DFT results

Crystal; Functional; Remark; Result; experimental value
AlxGa1−xN (x = 0.1875)/AlxGa1−xN (x = 0.3125) interface on Al0.1875Ga0.8125N(0001); HSE06 + SOC; this method failed a lab check: barrier for holes; band offset VBM(Al0.1875Ga0.8125N) − VBM(Al0.3125Ga0.6875N) 0.120 eV; -
K0.5Ag0.5Ta0.5Nb0.5O3/SrxPb1−xTiO3 (x = 0.5) interface on K0.5Ag0.5Ta0.5Nb0.5O3(001); a dielectric-dependent hybrid + SOC; -; "band offset VBM(K0.5Ag0.5Ta0.5Nb0.5O3) − VBM(Sr0.5Pb0.5TiO3) -0.735 eV; calculated band gap Eg of K0.5Ag0.5Ta0.5Nb0.5O3 3.11 eV; calculated band gap Eg of Sr0.5Pb0.5TiO3 2.60 eV"; -
CaSnO3/YScO3 interface on Ba0.5Sr0.5TiO3(001); a dielectric-dependent hybrid + SOC; -; "band offset VBM(CaSnO3) − VBM(YScO3) -0.922 eV; calculated band gap Eg of CaSnO3 5.01 eV; calculated band gap Eg of YScO3 6.69 eV"; -
β-Al1.25In0.25Ga0.5O3/β-(AlxGa1−x)2O3 (x = 0.375) interface on β-Ga2O3(−201); a dielectric-dependent hybrid + SOC; this method failed a lab check: barrier for holes; band offset VBM(β-Al1.25In0.25Ga0.5O3) − VBM(β-Al0.75Ga1.25O3) -0.0222 eV; -
GaAs1−xSbx (x = 0.0625)/Si1−xGex (x = 0.875) interface on Ge(110); HSE06 + SOC; -; "band offset VBM(GaAs0.9375Sb0.0625) − VBM(Si0.125Ge0.875) -0.382 eV; calculated band gap Eg of GaAs0.9375Sb0.0625 1.15 eV; calculated band gap Eg of Si0.125Ge0.875 0.767 eV"; -
CaxPb1−xHfO3 (x = 0.5)/SrZrxHf1−xO3 (x = 0.75) interface on KTa0.25Nb0.75O3(001); a dielectric-dependent hybrid + SOC; -; "band offset VBM(Ca0.5Pb0.5HfO3) − VBM(SrZr0.75Hf0.25O3) 1.54 eV; calculated band gap Eg of Ca0.5Pb0.5HfO3 4.34 eV; calculated band gap Eg of SrZr0.75Hf0.25O3 5.98 eV"; -
Al0.9375Ga0.0625N/Al0.375Ga0.625N on AlN(0001); HSE06 + SOC; this method failed a lab check: barrier for holes; band offset VBM(Al0.9375Ga0.0625N) − VBM(Al0.375Ga0.625N) -0.505 eV; -
β-(AlxGa1−x)2O3 (x = 0.125)/β-Al0.5In0.25Ga1.25O3 interface on β-Al0.5In0.25Ga1.25O3(010); a dielectric-dependent hybrid + SOC; this method failed a lab check: barrier for holes; band offset VBM(β-Al0.25Ga1.75O3) − VBM(β-Al0.5In0.25Ga1.25O3) -0.0641 eV; -
GaSb/In0.9375Al0.0625As0.6875Sb0.3125 interface on In0.75Al0.25As(001); HSE06 + SOC; -; "band offset VBM(GaSb) − VBM(In0.9375Al0.0625As0.6875Sb0.3125) 0.299 eV; calculated band gap Eg of GaSb 0.687 eV"; -
BaZrxGe1−xO3 (x = 0.75)/PbHfxGe1−xO3 (x = 0.75) interface on PbHf0.75Ge0.25O3(001); a dielectric-dependent hybrid + SOC; -; "band offset VBM(BaZr0.75Ge0.25O3) − VBM(PbHf0.75Ge0.25O3) -1.13 eV; calculated band gap Eg of BaZr0.75Ge0.25O3 5.53 eV; calculated band gap Eg of PbHf0.75Ge0.25O3 3.19 eV"; -
β-Al1.5In0.25Ga0.25O3/β-AlGaO3 on β-Ga2O3(010); a dielectric-dependent hybrid + SOC; this method failed a lab check: barrier for holes; band offset VBM(β-Al1.5In0.25Ga0.25O3) − VBM(β-AlGaO3) -0.197 eV; -
Si1−xGex (x = 0.90625)/Cd0.0625Mg0.9375S0.75Se0.25 interface on GaAs(110); HSE06 + SOC; -; "band offset VBM(Si0.09375Ge0.90625) − VBM(Cd0.0625Mg0.9375S0.75Se0.25) 2.74 eV; calculated band gap Eg of Si0.09375Ge0.90625 0.745 eV; calculated band gap Eg of Cd0.0625Mg0.9375S0.75Se0.25 3.83 eV"; -
ZnxMg1−xS (x = 0.5)/GaP interface on GaP(110); HSE06 + SOC; -; "band offset VBM(Zn0.5Mg0.5S) − VBM(GaP) -1.54 eV; calculated band gap Eg of Zn0.5Mg0.5S 3.89 eV; calculated band gap Eg of GaP 2.22 eV"; -
Hg0.125Zn0.8125Mg0.0625Te/AlxGa1−xSb (x = 0.5) interface on GaSb(110); HSE06 + SOC; -; "band offset VBM(Hg0.125Zn0.8125Mg0.0625Te) − VBM(Al0.5Ga0.5Sb) -0.494 eV; calculated band gap Eg of Hg0.125Zn0.8125Mg0.0625Te 1.62 eV; calculated band gap Eg of Al0.5Ga0.5Sb 1.15 eV"; -
CaSnO3/KTaO3 interface on PrScO3(001); a dielectric-dependent hybrid + SOC; -; "band offset VBM(CaSnO3) − VBM(KTaO3) -0.650 eV; calculated band gap Eg of CaSnO3 4.61 eV; calculated band gap Eg of KTaO3 3.68 eV"; -
Si1−xGex (x = 0.90625)/MgS1−xSex (x = 0.3125) interface on GaAs(110); HSE06 + SOC; -; "band offset VBM(Si0.09375Ge0.90625) − VBM(MgS0.6875Se0.3125) 2.84 eV; calculated band gap Eg of Si0.09375Ge0.90625 0.745 eV; calculated band gap Eg of MgS0.6875Se0.3125 3.99 eV"; -
CdxZn1−xO (x = 0.25)/ZnO interface on ZnO(0001); HSE06 + SOC; this method failed a lab check: barrier for holes; band offset VBM(Cd0.25Zn0.75O) − VBM(ZnO) 0.0608 eV; -
InP/MgS1−xSex (x = 0.375) interface on InP(110); HSE06 + SOC; -; "band offset VBM(InP) − VBM(MgS0.625Se0.375) 1.45 eV; calculated band gap Eg of InP 1.38 eV; calculated band gap Eg of MgS0.625Se0.375 3.58 eV"; -
LaGaO3/CaHfO3 interface on SrTiO3(001); a dielectric-dependent hybrid + SOC; -; "band offset VBM(LaGaO3) − VBM(CaHfO3) 0.255 eV; calculated band gap Eg of LaGaO3 5.78 eV; calculated band gap Eg of CaHfO3 6.71 eV"; -
β-Al0.25In0.25Ga1.5O3/β-Al1.25In0.5Ga0.25O3 interface on β-Ga2O3(001); a dielectric-dependent hybrid + SOC; this method failed a lab check: barrier for holes; band offset VBM(β-Al0.25In0.25Ga1.5O3) − VBM(β-Al1.25In0.5Ga0.25O3) 0.120 eV; -
SrTiO3/KTaO3 on SrTiO3(001); a dielectric-dependent hybrid + SOC; -; "band offset VBM(SrTiO3) − VBM(KTaO3) 0.529 eV; calculated band gap Eg of SrTiO3 3.45 eV; calculated band gap Eg of KTaO3 3.85 eV"; -
BaxSr1−xTiO3 (x = 0.5)/AgTaxNb1−xO3 (x = 0.5) interface on KTaO3(001); a dielectric-dependent hybrid + SOC; -; "band offset VBM(Ba0.5Sr0.5TiO3) − VBM(AgTa0.5Nb0.5O3) -0.377 eV; calculated band gap Eg of Ba0.5Sr0.5TiO3 3.22 eV; calculated band gap Eg of AgTa0.5Nb0.5O3 2.68 eV"; -
ZnSe/Ge interface on GaAs0.6875P0.3125(110); HSE06 + SOC; -; "band offset VBM(ZnSe) − VBM(Ge) -1.58 eV; calculated band gap Eg of ZnSe 2.34 eV; calculated band gap Eg of Ge 0.628 eV"; the interface of Ge with ZnSe: valence band offset = 1.52 eV (Ge's edge is the higher)
CdS1−xSex (x = 0.375)/AlxGa1−xSb (x = 0.125) interface on InAs(110); HSE06 + SOC; -; "band offset VBM(CdS0.625Se0.375) − VBM(Al0.125Ga0.875Sb) -1.72 eV; calculated band gap Eg of CdS0.625Se0.375 1.60 eV; calculated band gap Eg of Al0.125Ga0.875Sb 0.741 eV"; -
Ge1−xSnx (x = 0.125)/Si1−xSnx (x = 0.09375) interface on Ge0.9375Sn0.0625(001); HSE06 + SOC; -; "band offset VBM(Ge0.875Sn0.125) − VBM(Si0.90625Sn0.09375) 0.547 eV; calculated band gap Eg of Si0.90625Sn0.09375 0.405 eV"; -
PbSn0.75Ti0.25O3/BaHf0.5Ti0.5O3 on BaHf0.5Ti0.5O3(001); a dielectric-dependent hybrid + SOC; -; "band offset VBM(PbSn0.75Ti0.25O3) − VBM(BaHf0.5Ti0.5O3) 0.673 eV; calculated band gap Eg of PbSn0.75Ti0.25O3 3.42 eV; calculated band gap Eg of BaHf0.5Ti0.5O3 4.22 eV"; -
KTaO3/PbHfxTi1−xO3 (x = 0.75) interface on YInO3(001); a dielectric-dependent hybrid + SOC; -; "band offset VBM(KTaO3) − VBM(PbHf0.75Ti0.25O3) -0.983 eV; calculated band gap Eg of KTaO3 3.73 eV; calculated band gap Eg of PbHf0.75Ti0.25O3 3.07 eV"; -
BaxSr1−xTiO3 (x = 0.5)/BaxCa1−xTiO3 (x = 0.5) interface on Ba0.5Ca0.5TiO3(001); a dielectric-dependent hybrid + SOC; -; "band offset VBM(Ba0.5Sr0.5TiO3) − VBM(Ba0.5Ca0.5TiO3) 0.0697 eV; calculated band gap Eg of Ba0.5Sr0.5TiO3 3.30 eV; calculated band gap Eg of Ba0.5Ca0.5TiO3 3.39 eV"; -
AlxGa1−xN (x = 0.1875)/In0.0625Al0.0625Ga0.875N interface on Al0.1875Ga0.8125N(10−10); HSE06 + SOC; this method failed a lab check: barrier for holes; band offset VBM(Al0.1875Ga0.8125N) − VBM(In0.0625Al0.0625Ga0.875N) -0.201 eV; -
PbHfO3/SrHfO3 interface on PbHfO3(001); a dielectric-dependent hybrid + SOC; -; "band offset VBM(PbHfO3) − VBM(SrHfO3) 1.27 eV; calculated band gap Eg of PbHfO3 3.48 eV; calculated band gap Eg of SrHfO3 6.43 eV"; -
InP/Hg0.125Mg0.875S0.6875Te0.3125 interface on InP(110); HSE06 + SOC; -; "band offset VBM(InP) − VBM(Hg0.125Mg0.875S0.6875Te0.3125) 0.471 eV; calculated band gap Eg of InP 1.38 eV; calculated band gap Eg of Hg0.125Mg0.875S0.6875Te0.3125 2.32 eV"; -
CdS0.25Se0.4375Te0.3125/GaSb on GaSb(110); HSE06 + SOC; -; "band offset VBM(CdS0.25Se0.4375Te0.3125) − VBM(GaSb) -1.12 eV; calculated band gap Eg of CdS0.25Se0.4375Te0.3125 1.17 eV; calculated band gap Eg of GaSb 0.593 eV"; -